According to SCAN, LaLuO$_3$ [R$\bar{3}$] (remark: doubtful: it includes the strain energy of another functional's geometry) has a ΔE$_f$ of -3.8 eV/atom.
At the r²SCAN+D3(BJ) level, AuNbS$_3$ [P2$_1$/m] shows a ΔE$_f$ of -0.8 eV/atom.
At the HSE06+D3(BJ) level, a sheet of WReS4 [P-1] (1 layer) (remark: doubtful: it includes the strain energy of another functional's geometry) shows a ΔE$_f$ of -0.6 eV/atom.
According to DFT (r2SCAN), Ba$_2$GaSnAs [P2$_1$/m] has a ΔE$_f$ of -0.9 eV/atom.
According to hybrid DFT (HSE06), Mg$_3$Cd$_4$ZnO$_8$ [Pmm2] (remark: doubtful: it includes the strain energy of another functional's geometry) has a ΔE$_f$ of -1.7 eV/atom.
At the BLYP level, ZnIn$_2$Se$_4$ [P$\bar{4}$2m] (remark: doubtful: it includes the strain energy of another functional's geometry) shows a ΔE$_f$ of -0.6 eV/atom.
At the DFT (LDA) level, Mo$_3$PtS$_4$Te$_4$ [R3m] (remark: doubtful: it includes the strain energy of another functional's geometry) shows a ΔE$_f$ of -0.6 eV/atom.
According to SevenNet-l3i5 (machine-learned potential), Ba$_3$SrTaNbO$_9$ [P3m1] has a ΔE$_f$ of -2.9 eV/atom.
At the optPBE-vdW level, Ta$_2$V$_2$Cr$_7$WMo$_4$ [I$\bar{4}$2m] (remark: doubtful: it includes the strain energy of another functional's geometry) shows a ΔE$_f$ of 0.0 eV/atom.
According to SCAN, BaTaNO$_2$ [Imma] (remark: doubtful: it includes the strain energy of another functional's geometry) has a ΔE$_f$ of -2.7 eV/atom.
According to PET-OMat-S (machine-learned potential), the silver copper tantalum telluride Ag2CuTaTe4 [P-42m, No. 111] has a ΔE$_f$ of -0.3 eV/atom.
According to DFT (r2SCAN), Cu2AgInP2O8 [C2/m] has a ΔE$_f$ of -1.7 eV/atom.